When PdS (P42/m) is measured, the band gap is 1.6 eV (approximate, n-type). Within HSE03, vysotskite (palladium monosulfide) (space group P42/m) (pressurized to 3 GPa) is found to have a calculated smallest direct gap of 0.879 eV. BaCaHf2O6 (space group P4/mmm) was studied in r2SCAN, where its calculated smallest direct gap equals 4.486 eV. Al2BiO6Sc (space group R3) (+1.6% [0001] uniaxial strain, lateral dimensions fixed) was studied in PBE, where its calculated smallest direct gap equals 3.154 eV. Experimentally, ZnLu2S4 (olivine type, Pnma) has a band gap of 3.7 eV. ZnLu2S4 (space group Fd-3m) was studied in PW91, where its calculated smallest direct gap equals 0.496 eV.